Calculated properties

hydroxylated monoclinic HfO2(-111), with 2.3 terminal OH and 2.3 bridging OH per nm², band of the symmetric Mo-O stretch of O bonded to Hf and Mo (one mode per cell) at the reacting site before the step O-H* + O-MoO2Cl* → (O)2MoO2* + HCl (earlier: MoO2Cl2 binds at O-H and loses Cl as HCl), 1.3 nm² cell by r²SCAN+rVV10 (remark: not checked against measurements; other bonds also changed, which the equation doesn't show) => out-of-plane IR intensity per cell 62 km/mol
amorphous Ga-Zn oxide (Ga:Zn = 1:2), Zn atom (neighbours O at 1.91, 2.03 and 2.05 Å; H at 1.66 Å; nearest metal Zn at 2.55 Å; 1.66 Å from the defect) at an O vacancy holding two H (charge 0; as two H on metals; the missing O was bonded to 1 Ga and 3 Zn; nearest metals Ga at 1.7 Å, Zn at 2.2 Å, Zn at 2.4 Å, Zn at 2.5 Å and Zn at 3.3 Å) by HSE06 on r²SCAN geometries (remark: such values missed their lab check; a learned potential made the glass; includes a lasting rearrangement of the glass) => electric quadrupole interaction constant C_Q(⁶⁷Zn) -22.1 MHz, EFG tensor asymmetry 0.65
Ti2AlC (titanium aluminum carbide) (space group P6_3/mmc, No. 194), V_Ti–F complex by PBEsol on rescaled r²SCAN geometries (remark: not checked against measurements; the lone vacancy reconstructs, with one Al atom moved from its own site to a site of Ti) => log10 of the vacancy concentration per host atom required to trap 50% of the F at 100 °C -24.1, log10 of the vacancy concentration per host atom required to trap 50% of the F at 400 °C -13.4, log10 of the vacancy concentration per host atom required to trap 50% of the F at 800 °C -8.4
F on O's site in amorphous In-Ga-Zn oxide (In:Ga:Zn = 1:1:2), at an O site originally bonded to In at 2.04 Å, Zn at 2.07 Å, Zn at 2.10 Å, In at 2.17 Å by DFT-r2SCAN (remark: a learned potential made the glass; not checked against measurements; one site in one model; one of its charges may have a lower form; in a larger cell the conduction band may take its electrons) => (+/-) transition level below the conduction band -0.58 eV
clean Mo(110) surface, C atom (in C8H21N2Si; bonded to N and 3 C; one of 2 alike) of reacted SiH2(NHtBu)2 (split into C8H21N2Si (on Mo) and H (on Mo)), coverage = 0.65/nm2 by r²SCAN ΔSCF on r²SCAN+rVV10 geometries (remark: its lab check passed, but had no case like this; other products may be lower) => C 1s BE (vs. E_F, one-point calibration to experiment) 286.33 eV
amorphous oxide of In and Zn in the atomic ratio 2:1, O atom (bonded to 3 In and 1 Zn at 2.08 to 2.24 Å), pristine, quenched model 5 by r²SCAN with semicore states (remark: such values missed their lab check; a learned potential made the glass; the sign means little, as η is near 1) => ¹⁷O quadrupolar coupling constant C_Q -2.11 MHz
fluorinated w-ZnO(10-10), 11.9 F nm⁻², surface Zn atom (bonded to 2 O and F, and to Cl of the adsorbate; 1.2 Å below the adsorbate-free surface's top heavy atom) beside reacted SiMe3Cl (split into C3H9Si (on F) and Cl (on Zn)), coverage = 0.75/nm2 by HSE06 ΔSCF on r²SCAN+rVV10 geometries (remark: its lab check passed, but had no case like this; the surface is metastable, as it has a lower form; other products may be lower) => binding energy offset of the zinc 2p3/2 photoemission peak from the substrate's own peak 0.24 eV
bare Cu(100), Cl atom (bonded to 4 Cu of the surface) of reacted SiHCl3 (split into Cl2HSi (on Cu) and Cl (on Cu)), coverage 0.99 per nm² by PBEsol ΔSCF on r²SCAN+rVV10 geometries (remark: its lab check passed, but had no case like this; other products may be lower) => Cl 2p3/2 BE (vs. E_F, one-point calibration to experiment) 198.69 eV
clean Ru(0001) surface, band of the C-H stretch of CH3 bonded to N (the higher in wavenumber of 2 such; 2 modes per cell) at the reacting site before the step SiMe3* → SiMe2* + Me* (earlier: SiMe3(NMe2) dissociates at its bond to NMe2), lateral cell size 1.0 nm² by rev-vdW-DF2 (remark: such values missed their lab check in r2SCAN+rVV10) => intensity-weighted harmonic frequency ΣI_iω_i/ΣI_i 2888 cm-1
initially bare W(110), then modified (added H: 14.2 per nm²), recoil ejection of WH from the surface, kick along the outward normal to the group WH as a whole with ligands that it shared with its neighbours, which has 10 W-W, 2 W-H and 2 H-W bonds to the surface and whose W lies 1.10 Å below the highest atom, 0.85 nm² cell at 0 K by r²SCAN+rVV10 on r²SCAN geometries (remark: the same calculation in r2SCAN missed its lab check on differences between elements' cohesive energies) => energy cost of removing a neutral WH group with both fragment and surface held rigid 10.92 eV
TiC (space group Fm-3m), P migration by the interstitial mechanism, at rest P takes a site of C and pushes that atom out, under 1 bar each of PH3 and H2, as if the solution stayed dilute and no compound formed by r²SCAN + harmonic transition-state theory (remark: not checked against measurements; the lowest interstitial has a host atom off its site, which may take a high barrier to reach; in the undisturbed crystal it would dissolve less, bind to vacancies more strongly and perhaps move faster; a lower path may have been missed; reaching this path from the most stable site may cost more) => log10 P (permeability in atoms/m/s, T = 100 °C) -79.0, log10 P (permeability in atoms/m/s, T = 400 °C) -33.5, log10 P (permeability in atoms/m/s, T = 800 °C) -12.2
Nb (space group Im-3m, No. 229), fully relaxed (110)[001] shear deformation by DFT-r2SCAN (remark: the structure may change to another form before the highest stress) => strain along the plane normal under 21% shear 1.3 %, strain along the plane normal under 24.5% shear 2.0 %, strain along the plane normal under 28% shear 3.1 %, strain along the plane normal under 31.5% shear 4.4 %
aqueous conversion of [Mn(C4H3O6)(H2O)3]⁻ (octahedral, sextet, ligand bound by 1 alcohol O and 2 carboxyl O, protonated at alcohol O) to [Mn(C4H4O6)(OH)(H2O)2]⁻ (octahedral, sextet, ligand bound by 2 alcohol OH and 1 carboxyl O, protonated at coordinated alcohol O ×2), balanced by liquid water; ligand, in any protonation state: L-tartrate by PBE0-D3(BJ)/SMD//B3LYP-D4 with no outer waters (remark: not checked against measurements) => standard Gibbs energy change at 25 °C 6.6 kJ mol⁻¹
V_As + Cl near the Al2O3/In0.5Ga0.5As(001) interface with cation termination, 2.0 Å into the In0.5Ga0.5As from interface 1, its upper cation-terminated (001) face against Al2O3 by HISS (remark: one site in one model; includes a wider rearrangement of the stack; not checked against measurements) => Cl binding energy at fixed charge state q = +1 (free-atom reference, positive = bound) 2.74 eV, Cl binding energy at fixed charge state q = 0 (free-atom reference, positive = bound) 3.08 eV, energy gain upon attaching an isolated chlorine atom with the electron chemical potential at the VBM of In0.5Ga0.5As 3.79 eV, Cl binding energy relative to the gas-phase atom (positive when bound, E_F midway between the VBM and CBM of In0.5Ga0.5As) 3.37 eV, Cl removal energy referenced to the free atom at E_F = E_v + E_g of In0.5Ga0.5As (positive if bound) 2.98 eV
BH2N(C(CH3)(NCH3))(CH3) on Rh(111) by detailed balance with unit sticking on optB88-vdW//rev-vdW-DF2 (remark: the same calculation in rev-vdW-DF2 missed its lab check on binding energies; a lower, chelated state may have been missed) => log10 of the desorption rate constant in s⁻¹ at 400 °C -0.9
amorphous In-Ga-Zn oxide (In:Ga:Zn = 4:1:1), O atom (bonded to 3 In and 1 Zn; 3.95 Å from the defect) at an O vacancy with one H 4.1 Å away (charge -1; as H on metal; the missing O was bonded to 3 In and 1 Ga; the metals nearest to the vacant site are In at 1.6 Å, In at 1.7 Å, In at 2.5 Å, In at 3.3 Å and In at 3.4 Å) by HSE06 on r²SCAN geometries (remark: such values missed their lab check; a learned potential made the glass; it may ionize in a larger cell; metals trap two of the electrons, and in HSE06 such forms are almost never as stable as charge +1) => ¹⁷O quadrupolar coupling constant C_Q 3.28 MHz
α-cristobalite SiO2(101) surface with 4.9 single silanol groups/nm², reaction Zr-O-H* + Sn(NMe2)4 → Zr-O-Sn(NMe2)3* + HNMe2 (next cycle's ligand exchange; following O-H* + ZrCl4 → O-ZrCl3* + HCl and then O-ZrCl3* + H2O → O-ZrCl2(OH)* + HCl and then O-ZrCl2(OH)* + H2O → O-ZrCl(OH)2* + HCl and then O-ZrCl(OH)2* + H2O → O-Zr(OH)3* + HCl; the grafted Zr is bonded to one O and one OH of the surface), periodic cell with a 1.63 nm² cross section by r²SCAN+rVV10 => highest occupied level of the slab relative to the vacuum level before the reaction -7.68 eV, E_LUMO of the slab vs. vacuum (before the step) -1.26 eV, Δμ_z per cell at the TS relative to the surface before reaction (z along the outward normal) 0.56 e Å
a single In adatom on Hf(0001) by RPBE (remark: the same calculation in r2SCAN+rVV10 missed its lab check on metal adatoms; the slab's magnetism may be an artefact) => E_ad, free-atom reference (negative for exothermic adsorption) -2.519 eV
rutile TiO2 with 4 P for Ti and 1 Ti vacancy in 16 formula units, lowest arrangement found, stress-free, space group P1, the ideal rutile cell's axes a ≤ b, single domain at 0 K and fixed strain by DFT-PBEsol (remark: the same calculation in r2SCAN+rVV10 missed its lab check; the rutile cell can't hold a distortion that may lower it; the cell is polar, so this may be a frozen ferroelectric's response; undoped rutile TiO2 comes out much too soft) => average static dielectric constant 34.3, static dielectric constant along a 34.9, ε_b(0) 34.5, static permittivity ε_c 33.6
interstitial H in amorphous In-Ge oxide (In:Ge = 5:1), 155-atom sample no. 5 by HISS (remark: a learned potential made the glass; the activation energy is too high, to judge by measurements on In-Ga-Zn oxides) => long-range diffusion barrier relative to the most stable site, q = +1 1.25 eV
alpha-Al2O3, Al-site Os, charge +3, spin 1, about C1 symmetry, nucleus: O with 1 Os at 1.84 Å and 3 Al at 1.94 to 2.19 Å, 1.84 Å from the atom with the most spin by DFT-HSE06 => ¹⁷O hyperfine coupling (A_xx + A_yy + A_zz)/3 -3.82 MHz, ¹⁷O anisotropic hfi parameter (A∥ − a)/2 -10.7 MHz, ¹⁷O quadrupole coupling constant 3.53 MHz, asymmetry parameter of the electric-field-gradient (EFG) tensor 0.78, Voronoi atomic spin population ρ 0.120 electrons, PAW-sphere s spin population of the atom 0.001 electrons
bare GaSb(110), etch step *GaBr + HBr(g) → *GaBr-Br + H (on 1 Sb), where Br is shared with Ga (HBr splitting its H-Br bond; once the site has reacted with 1 HBr), 1.58 nm² cell by r²SCAN+rVV10 (remark: the molecule first splits at other atoms; the saddle covers only a later part of the step) => zero-point correction to the activation barrier (from the start of the path) -0.01 eV, zero-point vibrational energy (ZPVE) contribution to the transition state energy relative to isolated reactants 0.03 eV
zinc-blende SiC (3C, F-43m) containing 7.6×10²⁰ V atoms/cm³ in place of 1.56% of the Si atoms, periodic dopant array, charge state q = 0, cell fixed to the undoped r2SCAN lattice, local symmetry -42m, no SOC by DFT-r2SCAN (remark: not checked against measurements; another form is close in energy, and other methods may prefer it) => computed majority-spin in-gap impurity band centroid above the valence band edge 1.22 eV, computed bottom of the majority-spin impurity band in the band gap, measured from the valence band maximum 1.15 eV, computed upper limit of the majority-spin band of impurity gap states above the valence-band maximum (VBM) 1.28 eV, fractional occupation of the majority-spin impurity band in the band gap 100 %, V site-projected character of the majority-spin impurity band (IB) within the bandgap 82 %, percentage of the dopant-induced majority-spin band in the gap residing on the atoms next to vanadium 4 %
amorphous In-Ga-Zn oxide (In:Ga:Zn = 5:1:3), O atom (bonded to 2 In and 2 Zn; 3.27 Å from the defect) at an O vacancy (charge +2; the missing O was bonded to 1 In and 3 Zn; nearest metals Zn at 2.2 Å, In at 2.2 Å, Zn at 2.3 Å, Zn at 2.3 Å and In at 2.8 Å) by HSE06 on r²SCAN geometries (remark: such values missed their lab check; a learned potential made the glass) => ¹⁷O quadrupolar coupling constant C_Q -2.47 MHz
amorphous oxide of In and Ga in the atomic ratio 1:1, O atom (bonded to 2 In and 1 Ga; 3.17 Å from the defect) at interstitial H (charge -1; as a hydroxyl; nearest metals Ga at 2.3 Å, Ga at 2.5 Å, In at 2.5 Å, In at 3.2 Å and In at 3.2 Å) by DFT-r2SCAN (remark: such values missed their lab check; a learned potential made the glass; metals trap two of the electrons, and in HSE06 such forms are almost never as stable as charge +1; includes a lasting rearrangement of the glass) => ¹⁷O quadrupolar coupling constant C_Q 5.50 MHz, EFG tensor asymmetry 0.35
Zn2SnO4 (P4122) doped with Hf on 3.12% of the Zn sites (7.7×10²⁰ cm⁻³), periodic neutral impurity centers, 6 O in the first coordination shell, pristine r2SCAN lattice vectors, non-SOC calculation by TASK on r²SCAN geometries (remark: not checked against measurements) => dopant-induced VB edge shift (host-core reference) -0.018 eV, remaining spectral weight at the top of the valence band 86 %, VBM weight on Hf 0.0 %, ΔE_CBM (doped minus undoped, host cores aligned) -0.102 eV, Bloch character retained by the conduction band edge 99 %, Hf contribution to the conduction band minimum 0.7 %
amorphous In-Ga-Zn oxide (In:Ga:Zn = 1:4:1), In atom (bonded to 5 O at 2.07 to 2.20 Å), defect-free, quenched sample 6 by LAK on r²SCAN geometries (remark: such values missed their lab check, which had only other elements; a learned potential made the glass) => ¹¹⁵In nuclear quadrupole coupling constant (C_Q) 176 MHz
Mn_5 cluster supported on a MoSe2 monolayer, prior to any reaction with the substrate by DFT-PBEsol (remark: the same calculation in r2SCAN+rVV10 missed its lab check; rests on an intact structure that is metastable against reacting with the surface; its magnetic state differs between methods) => energy of the non-flat (heaped or upright) geometry referenced to the flat-lying geometry -1.07 eV
gas-phase dissociative ionization e⁻ + SeMe(OtBu) → Se(OtBu) + CH3⁺ + 2 e⁻ by r²SCAN-D4//ωB97X-D3(BJ) (remark: not checked against measurements) => E_th (thermochemical, 0 K) 12.45 eV
rutile SnO2 (space group P4_2/mnm, No. 136), O-site S, net spin moment: 0 μB for charge +6, 1 μB for charge +5, metastable defect configuration for charge +5 by DD-r²SCAN (remark: it has rearranged away from the named sites; one charge is never the lowest (negative U); the same atoms are lower as another defect; an unsure charge correction; from an extrapolated curve; such values missed their lab check) => Franck–Condon relaxation energy in charge state +5 after a vertical transition from charge state +6 2.82 eV
HfZrO4 (space group Pc), N on O's site, on the O site with 2 Hf + 2 Zr neighbours at a mean 2.19 Å, net spin 0 μB at charge +7 and 1 μB at charge +6, in a metastable form at charge +6 by r²SCAN + one-dimensional multiphonon theory with HSE06 coupling (remark: it has rearranged away from the named sites; one charge is never the lowest (negative U); an unsure charge correction; a lower structure may be missing; from an extrapolated curve; near or past the s-wave limit, so it only shows fast capture; such values missed their lab check badly, and real capture can be far faster) => σ_n(T = 300 K) for direct multiphonon capture of an electron at a defect of charge +7 3.6e-14 cm²
amorphous organosilicate dielectric (SiCOH) averaging 0.33 methyl groups per silicon atom (simulated as Si30C10O55H30), reaction Si-O + CH3OH → Si-OCH3 + H-O of one molecule with one Si-O bond, product structure for one 1.64 Å bond taken as typical, between an attacked Si with 3 O and 1 C nearest neighbours and a leaving O with 2 Si at 132° to the bond by r²SCAN+rVV10 (remark: the glass is a bond-switching model) => Si···O separation of the attacked centre and the leaving atom 3.31 angstrom, d(Si–O) between the attacked atom and the O from the molecule 1.64 angstrom, d(O_molecule–H_transferred) 1.70 angstrom, distance d(O–H) between the leaving and transferred atoms 0.98 angstrom